At the DFT (LDA) level, Al4GaN5 (R3m) shows a formation energy of -1.71 eV per atom. According to DFT-PBE, fluorite-type cobalt disilicide (Fm-3m, No. 225) has a formation energy of -0.45 eV per atom. Experiment gives it a formation enthalpy of -102.9 kJ/mol.